When zinc-blende GaN (wavelength: 193) is calculated with HSE06 with independent particles, the optical absorption coefficient at 193 nm (HSE06 bands) is 25.73 per μm, the ε$_∞$ (HSE06-IPA) is 4.77 and the Abbe number ν$_d$ calculated with HSE06 bands is 20.5. Measurements on it find an electronic permittivity of 5.35 (zinc blende, single crystal, 300 K).

When TlNdTe$_4$ in P4/nbm, no. 125 is calculated with r²SCAN+rVV10 (remark: 4f moments left out), the net spin moment is 0.00 μB per atom.

When PtCrSbO$_6$ in P2$_1$, no. 4 (gap: own, wavelength: 589, thickness: 50) is calculated with r²SCAN+U with independent particles and r²SCAN+U's gap, the difference in optical absorption threshold between polarizations is 0.56 eV, the linear absorption coefficient at a wavelength of 589 nm is 4.27 per μm, the maximum theoretical power conversion efficiency (PCE) of a solar absorber layer 50 nm thick is 8.1 % and the independent-particle electronic dielectric constant is 6.41.

When the (001) surface plane of Ag$_5$Sn$_3$ in Cmcm, no. 63 is calculated with r²SCAN, the surface energy γ is 0.47 J/m².